crystal	system	theory	remark	vertical level above valence band of amorphous InGaZn4O7 (charge +1 to 0) [eV]	relaxation energy after the vertical transition (charge +1 to 0) [eV]	mass-weighted displacement ΔQ between the charge states (+1/0) [amu^½ Å]
interstitial O near the a-Al2O3/a-InGaZn4O7 interface	0.7 Å into the amorphous Al2O3 from interface 1, bonded to 1 Al + 3 Zn at charge +1, bonded to 1 Al + 1 Ga + 1 Zn at charge -2	hybrid DFT (HSE06)	one site in one model; the glass itself may hold the carrier; the defect moves or rebonds away from this site; not converged with the cell's size; its depth differs with its charge; this method missed its lab check; includes rebonding	2.71	1.72	27.8